r2SCAN molecular dynamics gives the recoil ejection of TiH from the surface of (100)-oriented TiN with 2.8 × 10¹⁴ hydrogen atoms/cm² added to its bare surface (kick along the outward normal to the group TiH as a whole, which has 5 Ti-N bonds to the surface and whose Ti lies 1.74 Å below the highest atom, 0.71 nm² cell at 0 K, one trajectory after a recoil of 8.873 eV) a magnetic moment enclosed by the atom-centred spheres of the TiH at a simulation time of 125.8 fs of 2.05 μB.
PBEsol on rescaled r2SCAN geometries gives an additional H atom in a-TaC (mean over cells, without zero-point energy) (remark: not checked against measurements; for H in metallic glasses such barriers are mostly above the measured ones; a learned potential made the glass) an energy barrier to permeation per permeating atom measured from gas-phase H$_2$ of 0.90 eV.
rev-vdW-DF2//r2SCAN+rVV10 predicts that the removal of one surface atom as GeCl2(g) on Ge(110) with one H on every top Ge atom after H→Cl exchange of 6.6 per nm² (1.36 nm² cell) (remark: not checked against measurements; an upper bound) has a lowest removal energy found among the sites, with any ligands supplied by the surface of 1.72 eV.
ωB97X-D3(BJ) predicts that the gas-phase addition pathway from OsO$_4$ + N$_2$H$_4$ to OsO$_3$(NH$_2$NH)(OH) has an entropy of activation at 298 K with respect to the free reactants (singlet channel, 1 bar standard state) of -148.7 J/(mol K) and a ΔZPVE from the separated reactants to the singlet TS of -5.0 kJ mol⁻¹.
RPBE predicts that the N–vacancy complex (N$_{i}$–V$_{Al}$) in Cu$_2$Al$_3$ (P$\bar{3}$m1) (vacancy on the 2d Al site, in a hole beside the vacant site) (remark: not checked against measurements; a lower pair with a displaced host atom isn't counted; only metastable, as the same atoms are lower as a pair) has a relative formation energy of N (most stable site = 0) under extreme Cu-rich conditions, at which a native defect forms at no energy cost of 1.03 eV, a relative formation energy of N (most stable site = 0) under extreme Al-rich conditions, at which a native defect forms at no energy cost of 1.50 eV and a defect formation energy relative to the lowest-energy N site, with chemical potentials halfway between their extremes of 1.24 eV.
rev-vdW-DF2 predicts that an ordered monolayer of the carboxylic acid C12H24O3 (R-COOH → RCOO* + ½ H2, R = 11-hydroxyundecyl) on pristine Ni(111) (3.85 molecules per nm², 1 per cell) (remark: this kind of calculation missed its lab check) has a coating thickness t (highest atom of the surface before coating to highest atom of the monolayer, H ignored) of 12.9 Å.
r²SCAN gives the 36 Ga atoms in amorphous phase of In-Ga-Zn-O with 2:3:1 cation stoichiometry (defect-free, quenched sample 4) (remark: not checked against measurements; a learned potential made the glass) an initial-state Ga 1s core-level shift (CLS) from the mean binding energy of all Ga sites, averaged over the 24 with 4 O nearest neighbours of 0.00 eV and an initial-state Ga 1s core-level shift (CLS) from the mean binding energy of all Ga sites, averaged over the 10 with 5 O nearest neighbours of 0.05 eV.
RPBE ΔSCF on r2SCAN+rVV10 geometries gives a surface W atom (bonded to 10 W, and to Si of the adsorbate; level with the adsorbate-free surface's top heavy atom) beside intact adsorbed SiH2Cl2 on pristine W(110) (coverage 0.88 per nm²) (remark: its lab check passed, but had no case like this; at best metastable, as a reacted form is lower) a binding energy of the W 4f7/2 photoemission line (zero at the Fermi level, calibrated using one measured line) of 31.21 eV and a W 4f7/2 relative binding energy (substrate line set to zero) of -0.18 eV.
r2SCAN+rVV10 predicts that the band of the Zn-C stretch of CH2 bonded to C and Zn (one mode per cell) at the reacting site before the step ZnEt* → Zn* + Et* (earlier: ZnEt2 dissociates at its bond to Et) on bare Ir(111) surface (1.0 nm² cell) has a mean bond distance of the stretching bonds of 1.954 Å.
r2SCAN+rVV10 gives Br-substituted, initially bare wurtzite ZnO(10$\bar{1}$0) (1.5 O nm⁻² removed, 2 Br added per O removed) (1.34 nm² cell) (remark: a rebuilt layer, which a real surface needn't reach) a mean Bader charge on the unmodified surface, lifted Zn bonded to 2 added Br of 1.24 e and a mean Bader charge of lifted surface Zn bonded to 2 Br from the added atoms, after modification of 1.16 e.
PBEsol predicts that Ir_2 on H-terminated Si(100)-(2×1), one H per dimer atom (lowest form found, including any reaction with the surface) (remark: the same calculation in r2SCAN+rVV10 missed its lab check; an atom lies within the surface; the lowest form lies wholly beneath the top layer; it reacts with the surface, and a lower structure may well be missing) has an island binding energy per atom with respect to well-separated adatoms (> 0 if bound) of 0.22 eV.
r2SCAN+rVV10 predicts that SiMe2(NMe2)2 adsorbed on bare β-Si3N4(0001) (coverage 0.67 per nm², reacted: split into SiC6H17N2 (on N and Si) and H (on N), 1 C-H bond opened) (remark: not checked against measurements; the surface is metastable, as it has a lower form; other products may be lower) has a reactive chemisorption energy, gas-phase reference (negative = exothermic) of -5.44 eV.
HSE06 (partly with r2SCAN force constants) + T-matrix predicts that a Co atom occupying an In lattice site in ZnInGaO$_4$ (R3m) (ordered model, neutral) (remark: not checked against measurements; the real, disordered material conducts heat much less well) has a lowest phonon resonance frequency (sharp or broad resonance) in the scattering phase shifts of 4.2 THz.
HSE06 gives a Si vacancy with added H near the interface of pseudomorphic Si0.5Ge0.5 on Si(001) (3.4 Å into the Si from interface 1) (remark: one site in one model) a total spin magnetisation in charge state 0 of 1 μB, a shortest interatomic distance from the H atom to a bonded neighbour, Si, charge state 0 of 1.488 Å, an intrinsic atomic orbital charge, H atom, q = 0 of -0.09 e and a maximum Hirshfeld spin moment on a single atom (Si), charge state 0 of 0.45 μB.
RPBE//rev-vdW-DF2 gives breakdown of RuO(CH$_2$CHCHCH$_2$) already adsorbed on ruthenium (10$\bar{1}$5) into RuO* and CH$_2$CHCHCH$_2$* (remark: a bond is so stretched that an adsorbate may be little more than its pieces) a reaction barrier measured from the adsorbed reactant of 0.21 eV.
r²SCAN gives an H atom (neighbours Zn at 1.81 Å (which has 3 O), In at 1.85 Å (4 O); nearest O at 2.52 and 2.64 Å) at interstitial H (charge -1; as H on metal; nearest metals Zn at 1.8 Å, In at 1.9 Å, Zn at 2.3 Å, Zn at 2.9 Å and In at 3.5 Å) in amorphous ternary oxide containing indium and zinc in a mole ratio of 2 to 1 (remark: such values missed their lab check, which had only other elements; a learned potential made the glass; usually not the lowest form at this charge) a C_Q (e²qQ/h) of ²H of 0.059 MHz and a η$_Q$ of 0.23.